First-principles data

Task: estimate the r²SCAN+rVV10 result for a-AsSbSe (atomic ratio As:Sb:Se = 22:5:73) (remark: a learned potential made the glass).
Answer: mass density 4.479 g cm⁻³, Young's modulus E 14.8 GPa, CN_avg 2.30, mean bond distance 2.441 angstrom and E_form -0.00272 eV atom⁻¹

Task: estimate the r²SCAN+rVV10 result for a-Zn–Si–W–Ga–O (19.2 at.% Zn, 8.6 at.% Si, 7.5 at.% W, 2.3 at.% Ga and 62.4 at.% O) (remark: a learned potential made the glass).
Answer: mass density 4.806 g cm⁻³, Young's modulus E 60.7 GPa, average coordination number of the cations 4.28, mean bond distance 1.856 angstrom and E_form -2.15 eV atom⁻¹